Simulation summary

Formula; Space group; System; Theory; Remark; Result
YScAsTe(11-20) slab; R3m, No. 160; 6.0 Å film; GGA-PBEsol; -; average DOS within approximately ±0.2 eV of the Fermi level 0.627 states/eV per atom
AgSn4Se5; I4/m, No. 87; -; r2SCAN+D3(BJ)+SOC; -; average DOS within approximately ±0.2 eV of the Fermi level 0.301 states/eV per atom
Ba5Sr4Mg(101) slab; P4/mmm, No. 123; 12.9 Å film; r2SCAN meta-GGA; doubtful; average DOS within approximately ±0.2 eV of the Fermi level 1.600 states/eV per atom
RhCoCuAl3(010) slab; Amm2, No. 38; 10.4 Å film; DFT-LDA; -; average DOS within approximately ±0.2 eV of the Fermi level 0.514 states/eV per atom
NiCu5(010) slab; Amm2, No. 38; 3.8 Å film; vdW-DF2; -; "average DOS within approximately ±0.2 eV of the Fermi level 0.440 states/eV per atom; DOS spin polarization near EF -17.77 %; maximum spin magnetic moment on a single atom 0.473 μB"
Pt2Ni(001) slab; I41/amd, No. 141; 22.8 Å film; GGA-PBEsol; -; "average DOS within approximately ±0.2 eV of the Fermi level 1.557 states/eV per atom; DOS spin polarization near EF -43.41 %; maximum spin magnetic moment on a single atom 0.805 μB"
PtPd2Cu(001) slab; Cmcm, No. 63; 3.8 Å film; r2SCAN meta-GGA; -; average DOS within approximately ±0.2 eV of the Fermi level 1.333 states/eV per atom
AuZn5; P-62m; -; r2SCAN+SOC; -; average DOS within approximately ±0.2 eV of the Fermi level 0.153 states/eV per atom